Si(100)-(2×1):H,OH with one of each on every dimer and all OH along the same edge of the row, surface Si atom (bonded to O and 2 Si, and to O of the adsorbate; 1.5 Å below the adsorbate-free surface's top heavy atom) beside reacted MoO2Cl2 (inserted into a surface Si-Si bond), surface coverage 0.85 nm⁻²
functional: r²SCAN ΔSCF on r²SCAN+rVV10 geometries
remark: its lab check passed, but had no case like this; other products may be lower
binding energy E$_{b}$ of the silicon 2p3/2 level with respect to the vacuum level of the surface without adsorbates (calibrated to one measured line): 105.35 eV
ΔBE(Si 2p3/2) vs. the substrate peak: 1.78 eV
Si 2p3/2 initial-state shift vs. the substrate line: 1.13 eV
final-state (screening) contribution to the Si 2p3/2 binding energy shift from the substrate line: 0.65 eV

α-cristobalite SiO2(101) with 4.9 single silanols per nm², surface Si atom (bonded to 3 O, and to Al of the adsorbate; 1.7 Å below the adsorbate-free surface's top heavy atom) beside reacted AlCl (turned into AlClHO (with OH from the slab, on O and Si)), coverage 0.61 per nm²
functional: r²SCAN ΔSCF on r²SCAN+rVV10 geometries
remark: its lab check passed, but had no case like this; other products may be lower
binding energy E$_{b}$ of the silicon 2p3/2 level with respect to the vacuum level of the surface without adsorbates (calibrated to one measured line): 107.45 eV
ΔBE(Si 2p3/2) vs. the substrate peak: -1.19 eV
Si 2p3/2 initial-state shift vs. the substrate line: -0.69 eV
final-state (screening) contribution to the Si 2p3/2 binding energy shift from the substrate line: -0.50 eV